{"formula": "rhombohedral lithium bifluoride", "sg": "R-3m", "xc": "PBEsol", "Hill-averaged shear modulus GH [GPa]": 19.51, "E_Hill [GPa]": 52.08, "second-order elastic constant C11 [GPa]": 73.34, "second-order elastic constant C12 [GPa]": 22.35, "second-order elastic constant C13 [GPa]": 31.18}